DFT (PBEsol) run on Zr2Nb2Ge3 (C2/m), (001) in-plane biaxial strain of +1.5% finished: computed band gap = 0.00 eV
r2SCAN meta-GGA run on pyrite platinum diphosphide finished: bulk modulus = 193 GPa
r2SCAN meta-GGA run on Hf5Se4 (I4/m) finished: formation energy = -1.07 eV per atom
HSE06 hybrid DFT run on Cd3Zn4SSe6 (Cm), +0.75% strain applied along the [010] axis finished: longest distance from Se to its first shell of neighbours = 2.654 Å, mean transverse strain = -0.230 %
BEEF-vdW run on Sr2Fe3O5 (Immm) finished: density of states within about 0.2 eV of the Fermi level = 0.381 states/eV per atom, spin polarisation near the Fermi level = -75.72 %, largest spin moment on one atom = 3.440 μB
r2SCAN meta-GGA run on pyrochlore-type lanthanum zirconate, (001) in-plane biaxial strain of +1% finished: mean electron effective mass = 1.08 electron masses
HSEsol run on TaTiW2 (Fm-3m) finished: computed band gap = 0.00 eV
HISS run on TiCu5 (F-43m), +1.5% strain applied along the [110] axis finished: density of states within about 0.2 eV of the Fermi level = 0.452 states/eV per atom, energy relative to the unstrained cell = 1.543 meV/atom, uniaxial stress, positive in tension = 2.546 GPa
DFT-LDA run on LiIn2AsS2 (I-4m2) finished: hole mass (harmonic mean over directions) = 0.239 m_e
HSE06 hybrid DFT run on YRuZn4 (F-43m) finished: Poisson's ratio (Hill average) = 0.261, longitudinal speed of sound in a polycrystal = 5.026 km/s, transverse speed of sound in a polycrystal = 2.859 km/s, elastic Debye temperature = 378.0 K
MACE-MPA-0 (machine-learned potential) run on RuCu4Al5 (C2/m) finished: lowest optical phonon at the zone centre (negative if imaginary) = 81.64 cm⁻¹
optPBE-vdW run on NBT (NaBiTi2O6) (C2/m) finished: volume = 15.7 Å³ per atom